compound	space group	system	method	ΔHf [eV/atom]	observed
Cs4(CN)I3	R3m	-	r2SCAN	-1.29	-
VZn2	P6/mmm	-	r²SCAN+D4	-0.08	-
HgGeSb2	I-42d	-	r²SCAN+rVV10	0.10	-
Zr2W3B3	Cmcm	-	r2SCAN	-0.54	-
Au2Al3Si5	Cmcm	-	r2SCAN	-0.14	-
Y6O8(O2)	C2/m	-	r2SCAN	-3.57	-
In2WO6	Pbcn	spin polarization neglected	r²SCAN+rVV10	-2.11	-
Nb3Cr2In	Pm	-	r2SCAN	0.11	-
Fe2TiO5	C2/m	-	r²SCAN+U	-2.24	Fe2TiO5 (pseudobrookite, Cmcm): formation enthalpy = -1753.5 kJ/mol (298 K)
NaCaCo2N2	P42/nnm	-	r2SCAN	-0.36	-
Cr7Ge	C2/m	-	r2SCAN	0.02	-
Ag4TaSb3O12	R3m	-	r2SCAN	-1.41	-
PtAlCrSe4	P21/m	-	r²SCAN+rVV10	-0.77	-
ZnAl2SiN4	I-42m	-	r2SCAN	-1.29	-
LaVAl2	R-3m	-	r2SCAN	-0.36	-
CsSr4YAs4	P2/m	-	r2SCAN	-1.24	-
AgFeO(SeO3)	P-1	-	r²SCAN+U+rVV10	-0.98	-
TiO2-II	Pbcn	-	r2SCAN	-3.33	TiO2 (phase not stated): formation enthalpy = -3.15 eV/atom (rhombic form)
AgMnSbO4F2	P-1	-	r²SCAN+U+rVV10	-1.73	-
IrZnGa2	P42/mnm	-	r2SCAN	-0.43	-
Ru2Cu3	C2/m	-	r2SCAN	0.03	-
Li3Ta4S8	P-3m1	-	r²SCAN+rVV10	-1.42	-
Hf2Mn3SiH3	R3m	-	r2SCAN	-0.38	-
Rb2K2ZrPo4	I41/acd	-	r2SCAN	-0.98	-
KOsBeH7	P321	no spin	r2SCAN	-0.19	-
UReO6	P21/c	-	r²SCAN+rVV10	-2.47	-
Ni2WO6	P2/c	-	r²SCAN+U	-1.48	-
Ru7C	P63/mmc	-	r2SCAN	0.23	-
RuSnSi2As5	P-1	-	r²SCAN+rVV10	-0.09	-
NiWSiO6	P2	-	r²SCAN+U	-2.30	-
Co6B	P63/mmc	-	r2SCAN	0.03	-
Sc3AsO6	Pbca	-	r²SCAN+rVV10	-3.15	-